Simulation summary

compound	case	theory	remark	result
bare amorphous HfO2 plus 5.0 HBr/nm²	recoil ejection of H2O from the surface, kick along the outward normal to the group H2O as a whole, which has 1 O-Hf bond to the surface and whose O lies 3.60 Å below the highest atom, 1.19 nm² cell at 0 K, one trajectory after a recoil of 4.162 eV	r2SCAN molecular dynamics	may be off, as the trajectory didn't conserve energy well; a learned potential made the glass	sphere-integrated magnetic moment on the H2O fragment after 8.03 fs 0.00 μB; sphere-integrated magnetic moment on the H2O fragment after 17.26 fs 0.00 μB; sphere-integrated magnetic moment on the H2O fragment after 28.34 fs 0.00 μB; sphere-integrated magnetic moment on the H2O fragment after 46.98 fs 0.00 μB; sphere-integrated magnetic moment on the H2O fragment after 93.32 fs 0.00 μB; sphere-integrated magnetic moment on the H2O fragment after 120.32 fs 0.00 μB
ZrO2 (polar orthorhombic, Pca2_1) with Mg on 3.12% of cation sites and O-site vacancies of which 1.56% of O sites are compensating and 1.56% uncompensated	stress-free, one quasi-random Zr31MgO62 cell, single domain, axis 1 the long one and 3 along the polarization as counted from fluorite	r2SCAN	not checked against measurements	C11 333 GPa; C22 367 GPa; C33 367 GPa; C23 122 GPa; C13 100 GPa; C12 129 GPa
α-cristobalite SiO2(101) with 4.9 single silanols per nm²	etch step (*NH)SiF3 + HF(g) + H2O(g) → *NH2 + H2O(g) + SiF4(g) (HF breaking the last Si-N back bond, with H2O as the proton's relay), 1.63 nm² cell	HSE06-D3(BJ)//r2SCAN+rVV10	not checked against measurements; the reference surface relaxed to a lower form	net energy change from isolated reactants to isolated products -0.43 eV; ΔE_rxn from isolated reactants to adsorbed products (before desorption) -1.16 eV
wurtzite-structure ZnO with 8.33% of its cation sites occupied by Cd	(0001) film at +2% biaxial strain, one quasi-random Zn44Cd4O48 cell, uniform polarization reversal through the layered hexagonal structure	r2SCAN+rVV10	not checked against measurements	activation barrier for ferroelectric switching 146.6 meV per formula unit; energy offset of the reversed-polarization state from the starting state, without dopant migration 0.0 meV per formula unit; half the switched polarization along c 74.2 μC/cm2